First-principles data

Calculations on AlN (P63mc) (wurtzite structure, in compression along [2-1-10], other stresses relaxed) with DFT-PBEsol (remark: past the first instability in r2SCAN) yield a true compressive stress (at 14% compressive strain) of 66.4 GPa. Calculations on Al3Sc (Pm-3m) (L12 structure, in compression along [111], other stresses relaxed) with RPBE (remark: past the first instability in r2SCAN) yield a true compressive stress (at 14% compressive strain) of 30.3 GPa, a true compressive stress (at 16% compressive strain) of 33.3 GPa, a true compressive stress (at 18% compressive strain) of 36.4 GPa, a true compressive stress (at 19% compressive strain) of 37.6 GPa, a true compressive stress (at 20% compressive strain) of 37.1 GPa and a true compressive stress (at 22% compressive strain) of 31.5 GPa. Calculations on GeTe (R3m) (polar rhombohedral structure, in compression along [2-1-10], other stresses relaxed) with RPBE (remark: past the first instability in r2SCAN) yield a true compressive stress (at 14% compressive strain) of 7.77 GPa, a true compressive stress (at 16% compressive strain) of 10.1 GPa, a true compressive stress (at 18% compressive strain) of 12.2 GPa, a true compressive stress (at 19% compressive strain) of 12.7 GPa, a true compressive stress (at 19.5% compressive strain) of 12.6 GPa and a true compressive stress (at 20% compressive strain) of 10.7 GPa. Calculations on NbN (Fm-3m) (under [100] uniaxial compressive stress) with DFT (r2SCAN) (remark: in r2SCAN the structure is unstable, or nearly so, even before it's strained) yield a true compressive stress (at 23% compressive strain) of 426.0 GPa, a true compressive stress (at 23.5% compressive strain) of 431.2 GPa, a true compressive stress (at 24% compressive strain) of 425.6 GPa, a true compressive stress (at 24.9% compressive strain) of 422.8 GPa, a true compressive stress (at 26% compressive strain) of 424.4 GPa and a true compressive stress (at 26.5% compressive strain) of 417.1 GPa. With DFT-PBEsol, we obtain for Al3Ta (I4/mmm) (D0₂₂ structure, uniaxial compression along [001], other stresses relaxed) a true compressive stress (at 0.8% compressive strain) of 2.20 GPa, a true compressive stress (at 2% compressive strain) of 5.59 GPa, a true compressive stress (at 4% compressive strain) of 11.5 GPa, a true compressive stress (at 6% compressive strain) of 17.4 GPa, a true compressive stress (at 8% compressive strain) of 23.3 GPa and a true compressive stress (at 10% compressive strain) of 28.7 GPa.